rhombohedral NaTi2S4 (R-3m) by DFT-r2SCAN -> formation enthalpy -1.55 eV per atom